Computed values

tetragonal IrCoNiSi₆ (space group #107), (100) facet, 3.8 Å thick film | SevenNet-l3i5 (machine-learned potential) | surface energy 1.37 J/m^2
MoIr (space group R-3m), (10-10) surface, 3.9 Å film | PBEsol | surface energy 3.06 J/m^2
rhombohedral MgCdZn₃Se₅ (space group #160), (11-20) facet, 8.2 Å thick film | PBEsol | surface energy 0.36 J/m^2
moganite (SiO₂), (001) facet, 10.3 Å thick film | PBEsol | surface energy 2.20 J/m^2; vs experiment: SiO2 (amorphous, fused silica): mean surface energy 0.3 J/m² (approximate, solid-vapour)
Cs2SnI6 (space group Fm-3m), (111) surface, 13.3 Å film | r²SCAN | surface energy 0.07 J/m^2
zircon-type YAsO₄, (110) facet, 10.0 Å thick film | PBEsol | surface energy 0.87 J/m^2
orthorhombic Si₂As₂O (space group #36), (010) facet, 12.6 Å thick film | PBEsol | surface energy 0.66 J/m^2
TaW3 (space group Fm-3m), (110) surface, 4.5 Å film | PBE (remark: doubtful: it includes the strain energy of another functional's geometry) | surface energy 3.07 J/m^2
tetragonal TaNbC₂ (space group #123), (110) facet, 8.9 Å thick film | optB86b-vdW (remark: doubtful: it includes the strain energy of another functional's geometry) | surface energy 1.91 J/m^2
sudburyite (PdSb) (space group P63/mmc), (10-10) surface, 14.3 Å film | MACE-MPA-0 (machine-learned potential) | surface energy 0.58 J/m^2
trigonal WSiGe (space group #153), (0001) facet, 11.1 Å thick film | PBEsol | surface energy 1.75 J/m^2
rhombohedral Ca₂N (space group #166), (11-20) facet, 7.1 Å thick film | r²SCAN | surface energy 0.88 J/m^2
orthorhombic TiW₃ (space group #65), (010) facet, 9.0 Å thick film | PBE (remark: doubtful: it includes the strain energy of another functional's geometry) | surface energy 2.93 J/m^2
trigonal Li₂F (space group #164), (11-20) facet, 7.2 Å thick film | PBE | surface energy 0.43 J/m^2
hexagonal close-packed Ag, (10-10) facet, 12.3 Å thick film | EAM (force field) | surface energy 0.66 J/m^2; vs experiment: Ag (Fm-3m): mean surface energy 1.14 J/m² (crystal-vapor)
cubic YSn₃ (space group #221), (111) facet, 10.6 Å thick film | r2SCAN+rVV10 (remark: doubtful: it includes the strain energy of another functional's geometry) | surface energy 0.57 J/m^2
tetragonal CaPd₂As₂ (space group #139), (100) facet, 4.3 Å thick film | PET-OMAD-S (machine-learned potential) | surface energy 0.80 J/m^2
Mg2Zn3Te5 (space group R3m), (010) surface, 4.4 Å film | PET-OMat-S (machine-learned potential) | surface energy 0.20 J/m^2
orthorhombic HfTiSi₂ (space group #26), (010) facet, 15.4 Å thick film | PBE | surface energy 2.36 J/m^2
trigonal AuCuSn₂ (space group #149), (11-20) facet, 11.0 Å thick film | LDA (remark: doubtful: it includes the strain energy of another functional's geometry) | surface energy 0.88 J/m^2
cubic NiAs₂ (space group #225), (111) facet, 10.2 Å thick film | LDA | surface energy 0.89 J/m^2
monoclinic ZrTi₄N₅ (space group #12), (100) facet, 17.5 Å thick film | r²SCAN (remark: doubtful: it includes the strain energy of another functional's geometry) | surface energy 2.72 J/m^2
monoclinic ZnP₂O₆ (space group #15), (001) facet, 9.5 Å thick film | PW91 (remark: doubtful: it includes the strain energy of another functional's geometry) | surface energy 1.07 J/m^2
YNbO4 (space group P2/c), (001) surface, 10.5 Å film | MACE-MPA-0 (machine-learned potential) | surface energy 0.84 J/m^2